Formula  Symmetry  System  Method  Remark  Result
Ti3Se4  P6_3/m  tungsten substituting for titanium, on 1 of 12 sublattice sites  r2SCAN+SOC  doubtful: the average over energy may be far from the value at the Fermi level itself, and can even change the other way  DOS within ~0.4 eV of EF 0.595 states/eV per atom
NiAl2O4  I41/amd  Be substituting for Ni, 1 in 4  r²SCAN  doubtful: the run may have ended in a false, metastable or unconverged electronic or spin state  substitution energy E_sub -4.8 eV
LaIrGe2  -  (001) slab, ~9 Å thick  r²SCAN  -  DOS within ~0.2 eV of EF 0.553 states/eV per atom
ordered Sb2S1.5Te1.5  P2/m  2D sheet, 3-layer stack  r2SCAN+D3(BJ)  doubtful: the gap is so narrow that the bands may be crossed or inverted  computed Eg (direct) 0.256 eV
Mg2CeSi2  P4/mmm  -  r²SCAN  -  net spin moment 0.2 μB/atom
Ni2AgCuAl6(11-20)  P3m1  film thickness 4.1 Å  r²SCAN  -  mean nearest-neighbour distance 2.440 Å; film thickness (nucleus to nucleus) 2.583 Å; min. internuclear distance 2.391 Å
LaY2Ga6  P-31m  neutral gallium vacancy defect, 27-atom supercell, referenced to the pure elements  PBEsol  -  formation energy 2.0 eV
RbMnO2  P-1  neutral oxygen vacancy defect (site 6 of 6), supercell size: 24 atoms  DD-r2SCANH  not the ground state; doubtful: the run may have ended in a false, metastable or unconverged electronic or spin state  computed largest eigenvalue gap in the neighborhood of the Fermi level 2.394 eV; computed energy gap between occupied and unoccupied states 2.394 eV
In2Ga4P3Sb3  P3m1  neutral gallium antisite on the phosphorus site (next to 3 Ga and 1 In), 48-atom supercell, referenced to the pure elements  MACE-MPA-0 (machine-learned potential)  -  formation energy 0.7 eV
Sn2Si3C2Ge3  I-4m2  Ga substituting for Si (next to 4 C), 1 in 15  r²SCAN  -  length of lattice vector a 3.750 Å; c-axis length 26.76 Å; doped-site bond distance d_avg, averaged over the 4 nearest neighbours 2.245 Å; per-atom volume change ΔV/V0 0.677 %
BaSrNCl  R3m  -  HSE06  -  length of lattice vector a 3.978 Å; c-axis length 22.13 Å
LaGa2Al2  I4/mmm  strontium substituting for lanthanum, on 1 of 9 sublattice sites  r²SCAN  -  substitution energy E_sub 0.7 eV
ordered GeS0.5Se0.5  P3m1  chlorine substituting for sulfur (site 1 of 3), on 1 of 12 sublattice sites  N12  doubtful: it includes the strain energy of another functional's geometry  substitution energy E_sub 0.3 eV
SrAuZn  Pnma  -  r²SCAN  -  ρ 8.190 g/cc; mean nearest-neighbour distance 2.870 Å; length of lattice vector a 7.716 Å; cell length b 4.657 Å; c-axis length 7.897 Å; Au–neighbour distance averaged over the 4 closest atoms 2.772 Å
TiRu3P2  Pmc2_1  -  HSE06  -  computed VBM–CBM gap 0.0 eV
Y4SeS2(11-20)  R-3m  film thickness 3.8 Å  BEEF-vdW  doubtful: it includes the strain energy of another functional's geometry  E_surf 1.0 J/m2
La3GeN  -  (100) slab, ≈10-Å-thick layer with the outermost La substituted by Ce, indices in the ordered crystal's lattice basis  PBEsol  -  mean nearest-neighbour distance 2.531 Å; separation of the outermost nuclei along the surface normal 9.359 Å; shortest interatomic distance between a substituted site and the remainder of the film 2.109 Å
Rh2Pd3  -  (0001) slab, ~11 Å thick ({111} of the parent cubic lattice), outermost Rh replaced by Co  HISS  -  net spin moment 1.1 μB/atom
TiCoAl4  Amm2  (010) surface, 3.9 Å film  HSE06  -  work function φ 4.4 eV
Y3Sc2(11-20)  R-3m  film thickness 6.8 Å  r2SCAN+SOC  -  work function φ 3.1 eV
Gd4RhIn  F-43m  -  PBEsol  -  DOS within ~0.4 eV of EF 1.574 states/eV per atom; DOS spin polarization near EF -40.37 %; largest single-site spin moment (m_max) 7.159 Bohr magnetons
Pt2Sn3  P6_3/mmc  -  HSE12s  -  DOS within ~0.4 eV of EF 0.261 states/eV per atom
Y2Rh3Au  R-3m  cadmium substituting for gold, on 1 of 4 sublattice sites  LDA  -  DOS within ~0.4 eV of EF 0.809 states/eV per atom
In3AlSe6  Cm  P substituting for Se (site 2 of 6), 1 in 18  r2SCAN+D3(BJ)  -  substitution energy E_sub 2.3 eV
CaPb2O2Cl2  -  2D sheet  HSE06  -  CBM depth below vacuum 2.7 eV
La2BiTe  R-3m  phosphorus substituting for tellurium, on 1 of 7 sublattice sites  r²SCAN  -  substitution energy E_sub 0.1 eV
Ba3LaS4  P2/c  -  r²SCAN  -  length of lattice vector a 7.701 Å; cell length b 8.869 Å; c-axis length 7.641 Å
Cs2TiF6  Fm-3m  (110) surface, 12.7 Å film  optB88-vdW  -  E_vac − E_VBM 8.3 eV
stannite Cu2HgSnSe4  -  tantalum substituting for tin, on 1 of 4 sublattice sites  PBEsol  doubtful  cell spin magnetic moment 0.477 Bohr magnetons; largest single-site spin moment (m_max) 0.162 Bohr magnetons
Ba2CdBi2(100)  Cmc2_1  film thickness 5.0 Å  PBEsol  -  E_vac − E_VBM 2.8 eV
In3Ga3As4Sb2  Pm  neutral Ga vacancy (site 3 of 3), 24-atom cell  PBEsol  -  computed energy gap between occupied and unoccupied states 0.000 eV
Co2Ni4Al9  R3  -  PBEsol  -  DOS within ~0.4 eV of EF 0.445 states/eV per atom; energy relative to the composition-weighted average of Co2Al3 and Ni2Al3 in their P-3m1 forms -6.173 meV atom⁻¹